1. an O vacancy with added F near the interface of amorphous SiO2 on β-Ga2O3(-201), 1.0 Å into the β-Ga2O3 from interface 1: DFT-HSE06 (remark: one site in one model; one charge is only metastable; this method missed its lab check) ε(0/-1) − E_VBM(β-Ga2O3) 4.44 eV
2. C on O's site with added H near the interface of amorphous Al2O3 on β-Ga2O3(-201), interface 1, 3.4 Å deep in β-Ga2O3: TASK (remark: one site in one model; a metastable level in HSE06; the same calculation in HSE06 missed its lab check) ε(+2/+1) − E_VBM(β-Ga2O3) 1.31 eV, ε(+1/0) − E_VBM(β-Ga2O3) 1.87 eV, ε(0/-1) − E_VBM(β-Ga2O3) 1.97 eV